Computed values

PBE run on KInTe2 (I4/mcm), ε_biax = +4.5% in the (110) plane finished: reciprocal of the direction-averaged inverse hole effective mass = 0.688 m_e, ΔE vs. the undeformed cell = 15.72 meV atom⁻¹, avg. in-plane stress (+ = tension) = 1.451 GPa
GFN1-xTB (tight binding) run on ZrTi3O8 (Cmmm), ε_biax = -0.8% in the (010) plane finished: reciprocal of the direction-averaged inverse hole effective mass = 0.877 m_e, ΔE vs. the undeformed cell = 1.588 meV atom⁻¹, avg. in-plane stress (+ = tension) = -3.312 GPa
r²SCAN run on cubic BaTiO3, +1.5% axial strain in the [110] direction finished: reciprocal of the direction-averaged inverse hole effective mass = 1.129 m_e
TPSS run on clinopyroxene MgGeO3 (C2/c), at 6 GPa finished: reciprocal of the direction-averaged inverse hole effective mass = 1.984 m_e
PBE+D3(BJ) run on Na4SnO4 (P-1) (remark: doubtful) finished: reciprocal of the direction-averaged inverse hole effective mass = 6.914 m_e
PBEsol run on Lu4Y2O9 (R3) finished: reciprocal of the direction-averaged inverse hole effective mass = 0.872 m_e
GLLB-SC run on Al6Se5S, sheet (remark: doubtful) finished: reciprocal of the direction-averaged inverse hole effective mass = 3.161 m_e
PBE run on ScNbO4 (Cmmm) finished: reciprocal of the direction-averaged inverse hole effective mass = 2.193 m_e